Calculated properties

* BaLaZn2Ge2 [P-6m2, no. 187]: MACE-MPA-0 (machine-learned potential) (remark: without LO-TO splitting) highest phonon wavenumber at q = 0 (without LO–TO splitting) 184 cm^-1
* ordered Cd0.75Zn0.25Se [P-43m, no. 215]: LDA (remark: without LO-TO splitting) highest phonon wavenumber at q = 0 (without LO–TO splitting) 207 cm^-1